First-principles data

Formula  System  Functional  Remark  XPS binding energy of Al 2p with respect to the Fermi level, calibrated to a single experimental line [eV]
TiN(001)/amorphous Al₂O₃/TiN(001) with an excess of 5.2 O atoms nm⁻²  Al atom (bonded to 5 O at 1.73 to 2.16 Å; 3.9 Å into the amorphous Al2O3 from the electrode's outer plane) in a stack  PBEsol ΔSCF on r2SCAN geometries  atoms' shifts narrowly missed their lab check; one small model of the interface; the stack has a lower, rebuilt form; the oxide's binding energies are probably too high  74.62
amorphous Al₂O₃ layer contacted on both sides by W(110)  Al atom (bonded to 4 O at 1.77 to 1.85 Å; 3.6 Å into the amorphous Al2O3 from the electrode's outer plane) in a stack  LAK ΔSCF on r2SCAN geometries  atoms' shifts narrowly missed their lab check; one small model of the interface; the stack has a lower, rebuilt form; the oxide's binding energies are probably too high  75.72
TaN(001)/amorphous Al₂O₃/TaN(001) with an excess of 4.8 O atoms nm⁻²  Al atom (bonded to 6 O at 1.88 to 2.05 Å; 3.9 Å into the amorphous Al2O3 from the electrode's outer plane) in a stack  PBEsol ΔSCF on r2SCAN geometries  atoms' shifts narrowly missed their lab check; one small model of the interface; the stack has a lower, rebuilt form; the oxide's binding energies are probably too high  75.55
stack of HfO₂ (monoclinic, (010) orientation) between TiN(001) electrodes with its oxygen content raised by 3.7 atoms/nm²  added Al atom (bonded to 5 O at 1.80 to 1.98 Å; 3.3 Å into the monoclinic HfO2(010) from the electrode's outer plane) at Al on Hf's site (3.3 Å into the monoclinic HfO2(010) from the electrode's outer plane) in a stack  r2SCAN ΔSCF  atoms' shifts narrowly missed their lab check; one small model of the interface; the oxide's binding energies are probably too high  74.85
amorphous HfO2 between Ti3AlC(001) electrodes  Al atom (bonded to 1 O at 2.01 Å and 8 Ti at 2.74 to 3.12 Å; in the electrode's outer plane) in a stack  PBEsol ΔSCF on r2SCAN geometries  atoms' shifts narrowly missed their lab check; one small model of the interface; the stack's own moments are left out  72.82
Mo(110)/a-Al₂O₃/Mo(110) MIM structure with 6.2 added oxygen atoms per nm²  Al atom (bonded to 4 O at 1.72 to 1.83 Å; 5.0 Å into the amorphous Al2O3 from the electrode's outer plane) in a stack  r2SCAN ΔSCF  atoms' shifts narrowly missed their lab check; one small model of the interface; the stack has a lower, rebuilt form; the oxide's binding energies are probably too high  75.23
TiN(111)/orthorhombic Hf₀.₅Zr₀.₅O₂/TiN(111) stack with 5.6 additional O atoms per nm²  added Al atom (bonded to 2 O at 1.85 to 2.11 Å, 2 N at 1.95 to 2.04 Å and 1 Ti at 2.96 Å; in the electrode's outer plane that the polarization points towards) at Al on N's site (in the electrode's outer plane that the polarization points towards) in a stack  LAK ΔSCF on r2SCAN geometries  atoms' shifts narrowly missed their lab check; one small model of the interface; the oxide has a head-to-head domain wall; includes a wider rearrangement of the stack; atoms move off their sites; the oxide's binding energies are probably too high  74.32